DFT results

With DFT-PBEsol, we obtain for a film with its surfaces parallel to the (100) planes of YIn6 (with a thickness of about 10 Å) an a of 6.541 angstrom, a unit-cell parameter b of 8.379 angstrom, an avg. NN distance r_NN of 2.908 angstrom and a height difference Δz between the highest and lowest atoms of 8.712 angstrom.
With DFT-r2SCAN, we obtain for an As dopant on a Te site in ScTlTe2 (space group No. 166) (1/14 substitution) an a of 4.252 angstrom, a lattice constant c of 23.83 angstrom, a mean distance between the dopant and its 3 nearest neighbours of 2.721 angstrom and a lattice volume change on a per-atom basis of -2.400 %.
Calculations on a S dopant on a Se site (5-fold site) in KZrSe2F (space group No. 11) (1/16 substitution) with DFT-r2SCAN yield an a of 7.648 angstrom, a unit-cell parameter b of 3.874 angstrom, a lattice constant c of 8.999 angstrom, a mean distance between the dopant and its 2 nearest neighbours of 2.510 angstrom and a lattice volume change on a per-atom basis of -0.602 %.
Calculations on a Fe dopant on a Ni site in ScNi4Cd (space group No. 216) (1/16 substitution) with DFT-r2SCAN yield an a of 6.842 angstrom, a mean distance between the dopant and its 6 nearest neighbours of 2.387 angstrom and a lattice volume change on a per-atom basis of 1.016 %.
With DFT-HSE06, we obtain for Pb3Sn2Se5 (space group Immm) an a of 4.319 angstrom, a unit-cell parameter b of 6.115 angstrom, a lattice constant c of 21.62 angstrom, a density of 7.292 g/cm^3, an avg. NN distance r_NN of 3.029 angstrom and a shortest interatomic distance of 3.001 angstrom.
With DFT-r2SCAN, we obtain for Cs2RhF6 (space group No. 164) an a of 6.196 angstrom, a lattice constant c of 4.975 angstrom, a density of 4.846 g/cm^3, an avg. NN distance r_NN of 2.195 angstrom and an average bond length from Cs to its 12 closest atoms of 3.151 angstrom. When it is measured, a = 6.2, c = 5.01 Å (trigonal, X-ray diffraction).
Calculations on Sc2SiTe (space group R-3m) with DFT-r2SCAN yield an a of 3.991 angstrom, a lattice constant c of 20.14 angstrom, a density of 4.402 g/cm^3, an avg. NN distance r_NN of 2.790 angstrom and an average bond length from Te to its 6 closest atoms of 2.991 angstrom.
Calculations on a Ru dopant on a Co site in CoPtGe2 (space group No. 11) (1/8 substitution) with DFT-r2SCAN yield an a of 5.397 angstrom, a unit-cell parameter b of 3.547 angstrom, a lattice constant c of 6.163 angstrom, a mean distance between the dopant and its 8 nearest neighbours of 2.556 angstrom and a lattice volume change on a per-atom basis of 1.071 %.
Calculations on a N dopant on an O site (site 1 of 4) in Zr2TiGeO8 (space group No. 35) (1/16 substitution) with DFT-r2SCAN yield an a of 6.611 angstrom, a unit-cell parameter b of 6.648 angstrom, a lattice constant c of 6.236 angstrom, a mean distance between the dopant and its 3 nearest neighbours of 2.071 angstrom and a lattice volume change on a per-atom basis of 0.549 %.
Calculations on PtPd2Cu9 (space group No. 123) with DFT-r2SCAN yield an a of 3.679 angstrom and a lattice constant c of 11.03 angstrom.
With DFT-HSE06, we obtain for a Hg dopant on a Cu site in a sheet of CuC4N2H4Cl2 (1/4 substitution) an a of 3.867 angstrom, a unit-cell parameter b of 7.106 angstrom, a height difference Δz between the highest and lowest atoms of 4.039 angstrom, a mean distance between the dopant and its 2 nearest neighbours of 2.435 angstrom and a per-atom area change ΔA/A_0 of 4.192 %.
With DFT-r2SCAN, we obtain for SnGeSi4 (space group P3m1) an a of 4.003 angstrom and a lattice constant c of 19.69 angstrom.
Calculations on a Pb dopant on a Ti site (11-fold site) in Ti2Sn (space group No. 194) (1/24 substitution) with DFT-r2SCAN yield an a of 4.759 angstrom, a lattice constant c of 5.676 angstrom, a mean distance between the dopant and its 11 nearest neighbours of 3.005 angstrom and a lattice volume change on a per-atom basis of 2.247 %.
Calculations on K2TlCl3 (space group No. 71) with DFT-HSE06 yield an a of 4.523 angstrom, a unit-cell parameter b of 6.399 angstrom, a lattice constant c of 13.61 angstrom, a density of 3.278 g/cm^3, an avg. NN distance r_NN of 3.175 angstrom and a shortest interatomic distance of 3.164 angstrom.
Calculations on a P dopant on a S site (site 5 of 7) in Cd2Zn5S7 (space group No. 160) (1/21 substitution) with DFT-r2SCAN yield an a of 3.886 angstrom, a lattice constant c of 67.94 angstrom, a mean distance between the dopant and its 4 nearest neighbours of 2.328 angstrom and a lattice volume change on a per-atom basis of 0.103 %.
Calculations on a Mn dopant on a Ti site (next to 1 Al, 12 Fe and 3 Ti) in Ti3Fe8Al (space group No. 156) (1/9 substitution) with DFT-r2SCAN (remark: doubtful) yield an a of 4.808 angstrom, a lattice constant c of 7.818 angstrom, a mean distance between the dopant and its 16 nearest neighbours of 2.827 angstrom and a lattice volume change on a per-atom basis of -0.335 %.